[PBE] Cd3MgS3Se (space group P3m1): directionally averaged hole effective mass (harmonic mean) = 0.399 m₀